Calculated properties

At the DFT-PBEsol level, Se6TeZn7 [Imm2] shows an average volume per atom of 23.1 A^3/atom.
According to GAM, AsCsSTe [R3m] (remark: without LO-TO splitting) has a highest phonon wavenumber at q = 0 (without LO–TO splitting) of 206 cm-1.
At the DFT-r2SCAN level, ordered Mg0.5Cd0.5HOCl [P3m1] shows an E_f of -1.62 eV atom⁻¹.
According to DFT (LDA), HO4Rb3Se [P-43m] has an E_f of -1.21 eV atom⁻¹.
At the DFT-r2SCAN level, Pb6STe5 [P-3m1] (remark: without LO-TO splitting) shows a highest phonon wavenumber at q = 0 (without LO–TO splitting) of 185 cm-1.
At the DFT (LDA) level, PbSi5Sn2 [P-42m] (remark: without LO-TO splitting) shows a highest phonon wavenumber at q = 0 (without LO–TO splitting) of 433 cm-1.
According to PET-OMAD-S (machine-learned potential), Na2HgSiS4 [I-42m] (-1.5% uniaxial strain along [110]) has an E(ε) − E(0) of 0.987 meV/atom and an axial stress under uniaxial loading (tensile positive) of -0.899 GPa.
At the DFT-r2SCAN level, thortveitite-type indium germanate (+3.6% [100]/[010] shear strain) shows a calculated Eg^dir of 2.735 eV. When unstrained In2Ge2O7 (C2/m) is measured, the band gap is 4.43 eV.
At the DFT-r2SCAN level, dimanganese phosphide [I4/mcm] (+2.4% [001]/[110] shear strain) shows a lowest q = 0 optical phonon frequency ν_opt (minus sign if imaginary) of 171.2 cm-1.
At the mTASK level, AlF5Mn [Immm] (+2.4% biaxial strain parallel to (100), zero out-of-plane strain) shows a magnetization M of 0.71 μB/atom.
According to rev-vdW-DF2, AgPd7 [Fm-3m] has an E_f of -0.01 eV atom⁻¹.
According to rSCAN, Nb5Pb3 [Cmmm] has a density of states N(E) averaged over approximately EF ± 0.2 eV of 0.658 states/eV per atom.